Within DFT (r2SCAN), NTiZr2 [Immm, No. 71] is found to have a shear modulus of 78 GPa and a Young's modulus of 199 GPa.